DFT results

[RPBE//rev-vdW-DF2] the reaction Ir(MeCp)(cod)* + H* → Ir(cod)* + MeCpH* on Ir(111), MeCpH: 1-methylcyclopentadiene, cod: 1,5-cyclooctadiene (remark: the saddle is only one stage's, and another may be higher; DFT didn't follow the whole path): activation energy relative to the separately adsorbed reactants = 0.90 eV
[HISS] nitrogen-on-oxygen substitutional defect in amorphous indium-gallium-zinc oxide (In:Ga:Zn molar ratio of 2:1:1), oxygen position formerly bound to gallium (1.87 Å) and indium (2.10, 2.25 Å), electron chemical potential at the CBM, atomic references ½N2 and ½O2 (remark: a learned potential made the glass; not checked against measurements, and a related check on crystals missed; a single hole may be bound too weakly; one site in one model): charged-state formation energy (q = 0) = 4.54 eV
[ωB97M-V//ωB97X-D3(BJ)] electron-attachment-induced fragmentation of vapor-phase IrI(CO) into Ir(CO)⁻ and neutral I (remark: not checked against measurements; unsure, as CCSD(T) disagrees; a ground state's spin is unsure): E_th (thermochemical, 0 K) = 1.44 eV
[r²SCAN] amorphous In-Zn oxide (In:Zn = 1:3), In atom (bonded to 6 O; 2.60 Å from the defect) at interstitial H (charge -1; as a hydroxyl; nearest metals Zn at 2.2 Å, Zn at 2.4 Å, Zn at 2.4 Å, In at 2.6 Å and Zn at 2.7 Å) (remark: not checked against measurements; a learned potential made the glass; it may ionize in a larger cell; metals trap two of the electrons, and in HSE06 such forms are almost never as stable as charge +1; includes a lasting rearrangement of the glass; without the cell's charged background, about 0.2 eV higher per unit of positive charge; with the core hole its sign may differ): initial-state In 1s core-level shift (CLS) from the mean In binding energy in the defect-free film = -0.49 eV, initial-state In 1s core-level shift (CLS) from the same atom's binding energy in the pristine structure = -0.55 eV
[optB86b-vdW on r2SCAN geometries] titanium trialuminide (I4/mmm), vacancy-mediated migration of Pd, Al-substitutional, in a pair with V_Al, rich limits at Δμ_i = 0 or zero vacancy formation energy, whichever is reached first, without other compounds (remark: the same calculation in r2SCAN missed its lab check; diffusion in real samples may be far faster): activation energy of diffusion with equilibrium vacancies, Ti-rich = 2.82 eV, activation energy of diffusion with equilibrium vacancies, Al-rich = 3.36 eV
[r²SCAN] baddeleyite-type hafnia, B dopant on a Hf site (B_{Hf}): no. of unpaired electrons for defect charge +3 = 0.0, no. of unpaired electrons for defect charge 0 = 1, no. of unpaired electrons for defect charge -1 = 0.0
[LAK with a full core hole on r2SCAN geometries] a-InGaZnO4 (low density, 5.24 g/cc), O atom (neighbours Zn at 1.96 Å (which has 4 O), Zn at 1.98 Å (4 O), In at 2.19 Å (6 O), In at 2.22 Å (4 O); 2.51 Å from the defect) at an O vacancy (charge 0; the missing O was bonded to 2 In and 1 Zn; nearest metals In at 1.6 Å, In at 1.7 Å, Zn at 2.2 Å, Ga at 3.2 Å and Zn at 3.3 Å), broadened by 1 eV, energy scale aligned to the experimental peak of ZnO (remark: such values missed their lab check; a learned potential made the glass): O K-edge absorption onset at a cross section of 0.25 Mb = 531.66 eV, centre of gravity of the oxygen K-edge X-ray absorption spectrum over 528–548 eV = 538.29 eV, energy of the 1st of 2 peaks in the oxygen K-edge X-ray absorption spectrum = 533.3 eV, O K-edge absorption peak energy (2nd of 2 peaks) = 538.1 eV
[r2SCAN on PBEsol geometries] rhodium metal (Fm-3m), randomly placed P atoms on Rh sites, c = 5.8/100 per lattice site: electronic density of states at the Fermi energy, N(E_F) = 1.1 states/(eV atom)
[B2GP-PLYP-D3(BJ)//ωB97X-D3(BJ)] gas-phase dissociative ionization e⁻ + Zr(OMe)4(CO) → Zr(OMe)4⁺ + CO + 2 e⁻ (remark: not checked against measurements): E_th (thermochemical, 0 K) = 9.14 eV
[HSE06-D3(BJ)//r2SCAN+rVV10] SiO2 (amorphous, OH surface density 4.1/nm²), etch step (*O)2SiF2 + HCl(g) + NH3(g) → (*O)SiClF2 + *OH + NH3(g) (HCl breaking the Si-O back bond, with NH3 as the proton's relay; once the site has reacted with 1 HF), site: Si, initial bonds: F 1.57 Å, F 1.58 Å, O 1.60 Å, O 1.61 Å, bond broken: 1.61 Å, cell area: 1.45 nm² (remark: one patch of a glass that a learned potential made; one site of one small amorphous model; the surface is metastable, as it has a lower form): theoretical initial thin-slab band gap including surface states = 7.42 eV, vacuum-aligned HOMO level of the starting slab = -8.96 eV, slab LUMO energy vs. vacuum before the reaction step = -1.54 eV, theoretical E_LUMO − E_HOMO of the reacted thin slab (surface states counted, any gas product removed) = 7.52 eV, highest occupied energy level of the slab relative to vacuum after the reaction step and removal of any gaseous product = -9.18 eV, E_LUMO − E_vac of the slab (after the step, any gaseous product desorbed) = -1.66 eV
[r2SCAN + transition-state theory with a kT/h prefactor] near-interface Si dangling bond (back bonds: 2 Si, 1 O) in Al2O3 on Si(001), 0.6 Å into the Si from interface 1, the upper (001) face of Si against Al2O3, total charge 0, reaction: Si• + H2 → Si-H + H (remark: one path at one site in one model; the released atom ends up bonded, not free; may include a change elsewhere in the stack; the same calculation in HSE06 missed its lab check): log₁₀ of the forward reaction rate (s⁻¹) including zero-point energy at 125 °C = 3.6, log₁₀ of the forward reaction rate (s⁻¹) including zero-point energy at 400 °C = 7.6
[HSE06-D3(BJ)//r2SCAN+rVV10] Si(100)-(2×1):H with one H per dimer atom, etch step (*Si)2(*SiH)SiH + NF2(g) → (*Si)2(*SiH)Si• + NHF2(g) (NF2• taking H), computational cell spanning 1.18 nm² in the surface plane (remark: this method missed its lab check on barriers; semilocal DFT tends to lower or remove radicals' barriers): activation energy from the adsorbed state = 0.50 eV, barrier height relative to the separated reactants = 0.40 eV, reverse barrier from the adsorbed products = 0.46 eV, max(E_later − E_earlier) over all pairs of states on the reaction pathway, desorption included = 0.50 eV
[LDA on r2SCAN+rVV10 geometries] slab model of the monoclinic Hf0.5Zr0.5O2 (001) surface (P21/c, free-standing, 2 cation layers), alternating Hf and Zr planes, bare surfaces (remark: not checked against measurements): parent-crystal ΔE vs. bulk monoclinic (P21/c) = 0.3 meV per cation
[r2SCAN-D4//ωB97X-D3(BJ)] electron-impact ion-pair formation from gas-phase BCl(AsH3) giving B(AsH3)⁺ and Cl⁻ (remark: not checked against measurements; the neutral has a lower form): E_th (thermochemical, 0 K) = 8.34 eV
[ωB97X-D3(BJ)] reactant complex of the gas-phase oxidative addition Rh(C2H4)(acac) + H2O → RhH(C2H4)(acac)(OH), singlet; acac: acetylacetonate: S − S(separated reactants) at 298 K and 1 bar = -141.4 J/(mol K), Hirshfeld fragment charge (first reactant) = -0.18 e
[GGA-PBEsol] cubic indium(III) oxide, Fe dopant on an In site neighboring an In monovacancy (Fe_{In}–V_{In}), at the global minimum of its migration energy profile (remark: a rival form or path lies close; the supercell may bias an open shell's anisotropy; not checked against measurements): lowest of the three principal elastic dipole components, charge -3, Fermi level pinned to the VBM (positive = lattice dilation) = -1.1 eV, middle principal elastic dipole moment at charge -3, Fermi level at VBM (sign convention: positive expands the crystal) = -0.6 eV, highest principal component of the elastic dipole tensor, P_max (charge state -3, Fermi level at the valence band maximum, positive for expansion of the host) = 4.1 eV
[GGA-PBEsol] a 6-atom Cu cluster on Ru(0001), with a full layer of H in fcc hollows, lowest form found, unreacted with the surface (remark: the same calculation in r2SCAN+rVV10 missed its lab check; rests on an intact structure that is metastable against reacting with the surface): splitting energy into 4-atom + 2-atom adsorbed clusters = 0.96 eV
[HSE06 on r2SCAN geometries] amorphous In-Ga-Zn-O (In:Ga:Zn = 2:2:1), nearest metal to an H on metal at interstitial H (charge -1) (remark: such values missed their lab check, which had only other elements; a learned potential made the glass; some sites aren't minima in HSE06; some sites include a lasting rearrangement of the glass; most sites probably have a lower form): mean magnitude of the ¹¹⁵In quadrupolar coupling constant C_Q over 15 sites where that atom is In = 243 MHz, smallest ¹¹⁵In NMR quadrupolar coupling magnitude C_Q among 15 sites where the atom in question is indium = 70 MHz, largest ¹¹⁵In NMR quadrupolar coupling magnitude C_Q among 15 sites where the atom in question is indium = 571 MHz, SD (1σ) of abs(C_Q) for ¹¹⁵In over 15 In sites = 139 MHz, size of the quadrupole coupling C_Q of ¹¹⁵In (mean over the 5 sites where it's bonded to 4 O and 1 H) = 267 MHz, size of the quadrupole coupling C_Q of ¹¹⁵In (mean over the 8 sites where it's bonded to 5 O and 1 H) = 205 MHz
[ωB97X-D3(BJ)] gaseous RuH(OSiF(OSiH3)2)(chd)(CO)2, chd: 1,3-cyclohexadiene: μ_tot = 6.78 D
[optB88-vdW//rev-vdW-DF2] deposition of MoSi2(s) from MoCl5(g) and 13/4 SiH3CH3(g), releasing 5/4 SiCl4(g), 13/4 H2(g) and 13/4 CH4(g) (remark: this method missed its lab check, putting depositions too far uphill): ΔE_elec of reaction = -5.21 eV, ΔG at 200 °C with each gas at 1 bar = -6.55 eV, ΔG at 300 °C with each gas at 1 bar = -6.84 eV, ΔG at 400 °C with each gas at 1 bar = -7.13 eV
[PBEsol on HSE06 geometries] monoclinic gallium(III) oxide, Fe dopant on a Ga site neighboring interstitial H (Fe_{Ga}–H_{i}), charge +1, spin 5/2, on the Ga site with 6 O at a mean 2.00 Å, about Cs symmetry, nucleus: Ga with 6 O at 1.93 to 2.08 Å, 3.06 Å from the atom with the most spin, mean of 2 alike (remark: the isotropic part lacks core polarization): gallium-69 contact hyperfine constant = 7.30 MHz, anisotropic part (A∥ − a_iso)/2 of the ⁶⁹Ga hyperfine interaction = 0.80 MHz
[r2SCAN ΔSCF on r2SCAN+rVV10 geometries] TiN(111) with a complete O monolayer at the would-be N positions and 1/3 ML of H bound to O, surface O atom (bonded to 3 Ti; accepting an H bond from N; 0.1 Å below the adsorbate-free surface's top heavy atom; one of 3 alike) beside reacted Mo(NMe2)4 (turned into C8H27MoN4 (with H3 from the slab, on O)), θ = 1.08 nm⁻² (remark: its lab check passed, but had no case like this; an idealized termination; other products may be lower): O 1s core-level binding energy relative to E_F (calibrated against one experimental peak) = 530.17 eV
[r2SCAN+rVV10] one Pd atom adsorbed on freestanding graphene with an SW defect, as adsorbed (remark: this method missed its lab check): perpendicular distance from the mid-plane of the sheet = 2.16 Å
[LAK] rock salt lanthanum monosulfide, at the r2SCAN equilibrium geometry (remark: without dispersion, so weakly bound layers or chains may lie too far apart): ⟨v_F⟩ = 8.00 ×10⁵ m/s
[RPBE on rescaled rev-vdW-DF2 geometries] Si-terminated tetragonal WSi2(112) with subsurface interstitial O, oxygen overlayer of 4.8 atoms/nm² (4 per cell), most loosely bound atom at its most stable interstitial site within a depth of 2.15 Å, others left adsorbed (remark: the same calculation in rev-vdW-DF2 missed its lab check on pure metals): energy with respect to surface-adsorbed O = 2.53 eV
[r²SCAN] tetragonal (P42/nmc) ZrO2:Ga with Ga at a cation-site fraction of 12.5% and compensating V_O at an O-site fraction of 3.12%, epitaxially strained to the (001) plane of the polar phase at 0% biaxial strain, in its own lowest-energy orientation, single Zr28Ga4O62 SQS (remark: not checked against measurements; the tetragonal cell is distorted, and is tetragonal only on average): tr(ε_∞)/3 = 4.87
[ωB97X-D3(BJ)] post-reactive complex for SnCl2 + SiH4 → Sn(SiH3)Cl + HCl (silylation, gas phase), total electron spin 0: Sn-Cl bond length (bond that breaks during the reaction) = 3.04 Å, Mayer bond order of the Sn–Cl bond broken in the reaction = 0.23, H-Si bond length (bond that breaks during the reaction) = 3.67 Å, Mayer bond order of the H–Si bond broken in the reaction = 0.00, separation of the tin and silicon atoms between which the reaction forms a bond = 2.62 Å, MBO(Sn–Si) for the bond formed during the reaction = 0.94
[GGA-PBEsol] monoclinic (P21/c) Hf0.5Zr0.5O2 with Mg on 6.25% of the cation sites and compensating vacancies on 3.12% of the O sites, clamped to the polar phase's (111) plane at +2% biaxial strain, in its own lowest orientation, one quasi-random Hf15Zr15Mg2O62 cell (remark: not checked against measurements): one third of the trace of the static dielectric tensor at fixed strain = 20.5, clamped static out-of-plane κ for a long axis about 55° and a 2-fold axis about 55° to the film normal, the normal lying in the obtuse angle = 19.9, tr(ε_∞)/3 = 5.12, lowest principal static dielectric constant at constant strain = 17.5, median principal value of the static relative permittivity tensor, constant strain = 20.9, largest eigenvalue of the static dielectric tensor at fixed strain = 23.1
[r2SCAN+SOC] Zr3O (R-3c), at the r2SCAN equilibrium geometry: areal ballistic conductance for transport normal to the (0001) plane = 0.296 ×10¹⁵ S/m², areal ballistic conductance for transport normal to the (10-10) plane = 0.169 ×10¹⁵ S/m², areal ballistic conductance for transport normal to the (11-20) plane = 0.168 ×10¹⁵ S/m², areal ballistic conductance for transport normal to the (10-11) plane = 0.186 ×10¹⁵ S/m²
[HSE06+rVV10 on r2SCAN+rVV10 geometries] one Li atom on a free-standing 1H-WS2 sheet with an isolated W vacancy (remark: not checked against measurements; leaving the opening costs more): energy barrier for passing through the monolayer from its lowest-energy site = 0.74 eV
[r2SCAN+rVV10] Sc-doped wurtzite GaN with Sc on 41.7% of cation sites, no applied stress, one SQS realization with cell contents Ga28Sc20N48 (remark: not checked against measurements): squared thickness-mode coupling factor k_t² = 13.9 %
[LDA] (Sc + F)-doped rutile TiO2 (16-f.u. cell, 1 Ti replaced with Sc, 1 O replaced with F), Cm symmetry, lowest in energy of the configurations tested, zero-stress cell, axes as in ideal rutile (a ≤ b), single domain at constant strain and 0 K (remark: the same calculation in r2SCAN+rVV10 missed its lab check; functionals disagree on how polar it is; the cell is polar, so this may be a frozen ferroelectric's response; undoped rutile TiO2 comes out much too soft): lowest principal value of the static dielectric constant κ = 172, intermediate principal static relative permittivity = 218, largest principal component of the total (electronic + ionic) static dielectric tensor = 362